compound & system & functional & remark & result \\
\hline
0.25 ML O(hcp)/Ru(0001)-(2×2) & surface Ru atom (bonded to H and 9 Ru; 1.2 Å below the adsorbate-free surface's top heavy atom) beside the adsorbed product of the step Hf(NMe2)4 → Hf(NMe2)3* + NMe2*, areal coverage of 0.99 per square nanometer & r2SCAN ΔSCF on r2SCAN+rVV10 geometries & its lab check passed, but had no case like this; the product may have lower forms & Ru 3d5/2 binding energy (referenced to the Fermi level, calibrated to one measured line) 279.51 eV; Ru 3d5/2 relative binding energy (substrate line set to zero) -0.49 eV; Ru 3d5/2 CLS in the initial-state approximation, relative to the substrate peak -0.45 eV; Ru 3d5/2 XPS shift due to final-state effects, measured from the substrate's own peak -0.04 eV \\
pristine RuAl(110) & surface Ru atom (bonded to 6 Al and 4 Ru, and to Cl of the adsorbate; level with the adsorbate-free surface's top heavy atom; one of 2 alike) beside intact adsorbed MoO2Cl2, areal coverage of 1.00 per square nanometer & RPBE ΔSCF on r2SCAN+rVV10 geometries & its lab check passed, but had no case like this; partly dissociated, with a bond stretched by over 18%; its calibration, in a metal, may not carry over; at best metastable, as a reacted form is lower & Ru 3d5/2 binding energy (referenced to the Fermi level, calibrated to one measured line) 278.60 eV \\